Calculated properties

Formula, Case, Functional, Remark, Height of the mobile cation above the layer's middle [Å]
"AgLaP2Se6 (monolayer, CuInP2S6-type)", "relaxed from a polar starting point, downward polarization", PBEsol, the same calculation in r2SCAN+rVV10 missed its lab check, 0.805